Co3Ni4Pt2 in C2/m, No. 12; r2SCAN; (ρλ)_max (worst transport axis) 10.2 ×10⁻¹⁶ Ω m²; current spin polarization 58 %
Y4RuRh in I41/amd; r2SCAN; (ρλ)_max (worst transport axis) 18.7 ×10⁻¹⁶ Ω m²
Rb2LaPaSe4 in P2/m, No. 10; r2SCAN+rVV10; (ρλ)_max (worst transport axis) 660 ×10⁻¹⁶ Ω m²
VMoAu in C2/m, No. 12; r2SCAN; (ρλ)_max (worst transport axis) 37.2 ×10⁻¹⁶ Ω m²
VNiPd2 in I4/mmm, No. 139; r2SCAN; (ρλ)_max (worst transport axis) 19.7 ×10⁻¹⁶ Ω m²
Ti3Rh5 in Pbam, No. 55; r2SCAN; (ρλ)_max (worst transport axis) 22.7 ×10⁻¹⁶ Ω m²
Y8Sn3AsTe4 in R-3m; r2SCAN+rVV10; (ρλ)_max (worst transport axis) 46.2 ×10⁻¹⁶ Ω m²
La2MgCoAl in P4/mmm, No. 123; r2SCAN; (ρλ)_max (worst transport axis) 19.4 ×10⁻¹⁶ Ω m²; current spin polarization 2 %
Y2Ti4Co3N3 in C2/c; r2SCAN; (ρλ)_max (worst transport axis) 37.5 ×10⁻¹⁶ Ω m²
Ba2SrAg in Cmcm, No. 63; r2SCAN; (ρλ)_max (worst transport axis) 38.3 ×10⁻¹⁶ Ω m²; current spin polarization 5 %
SrCu2Zn10 in Fmmm, No. 69; r2SCAN; (ρλ)_max (worst transport axis) 12.7 ×10⁻¹⁶ Ω m²
La2Rh3Ir2B4 in Fmmm, No. 69; r2SCAN; (ρλ)_max (worst transport axis) 39.7 ×10⁻¹⁶ Ω m²
La7Ir4Pd in Cm; r2SCAN; (ρλ)_max (worst transport axis) 34.2 ×10⁻¹⁶ Ω m²
La5Ag4 in C2/m; r2SCAN; (ρλ)_max (worst transport axis) 46.6 ×10⁻¹⁶ Ω m²
MgAg4Ga2 in I4/mmm; r2SCAN; (ρλ)_max (worst transport axis) 16.0 ×10⁻¹⁶ Ω m²
HfZr2Ni2Pd2Sb4 in Pm, No. 6; r2SCAN; (ρλ)_max (worst transport axis) 121 ×10⁻¹⁶ Ω m²